Calculated properties

## rock-salt MgO with 2 Zr for Mg and 2 Mg vacancies per 16 formula units, minimum-energy configuration among those sampled, fully optimized, C2/m symmetry, a ≤ b ≤ c in pseudocubic notation
DFT-PBEsol results
remark: not checked against measurements
length of lattice vector a: 4.173 Å
cell length b: 4.305 Å
cell length c: 4.305 Å
volume per formula unit: 19.33 Å³
max. cell-angle deviation from 90°: 0.4 °

## V interstitial in a-Ta40W35Si25, relaxed from the largest voids, site-averaged
DFT-r2SCAN results
remark: a learned potential made the glass
Q_B(V), relaxed site: 0.46 e
V Bader volume at the local minimum: 11.0 Å³
magnetic moment of V at rest: 0 μB
d_NN of V at its relaxed site: 2.35 Å